Calculated properties

r2SCAN+rVV10 predicts that PbAuF5 (C2/c, no. 15) has an exfoliation energy E_exf with the layer frozen at its bulk geometry of 39.4 meV/Å², an interlayer distance in the bulk crystal of 5.06 Å and a min. interlayer contact length of 2.75 Å.